Calculated properties

r²SCAN+U+rVV10 run on potassium manganate (No. 12) finished: largest atomic moment = 0.82 μB, magnetisation = 0.00 T, lead of parallel spins over the best other order = -1 meV per magnetic atom
r²SCAN+rVV10 run on Br1 Cl5 Cu1 (No. 2) finished: volume = 27.6 Å³ per atom